Simulation summary

formula, system, theory, remark, result
the reaction cyclo[C(CC)CHCHCHCHCH]* + O* → cyclo[C(CC)CCHCHCHCH]* + OH* on Mo(111), -, RPBE//rev-vdW-DF2, -, activation barrier from the separately adsorbed reactants 0.97 eV
free-standing (001) slab of antipolar orthorhombic (Pbca) Hf0.5Zr0.5O2 with 2 cation layers, "Miller indices referred to a 10.0 × 5.2 × 5.1 Å cell, alternating Hf and Zr planes, clean surface", r2SCAN+rVV10, "not checked against measurements; the film left that phase as it relaxed, and what it became depends on the search; the k-mesh can miss a band edge", ionisation energy (face with the higher vacuum level) 7.78 eV; ionisation energy (face with the lower vacuum level) 7.13 eV; electron affinity (face with the higher vacuum level) 3.54 eV; electron affinity (face with the lower vacuum level) 2.89 eV; calculated band gap (counting any surface states) 4.24 eV